First-principles data

formula  theory  remark  Φm,vac (separated metal slab) [eV]
largely disordered BaZr in contact with HfO2, with 4.5 interfacial O atoms per nm²  DFT-r2SCAN  a learned potential made the glass  2.697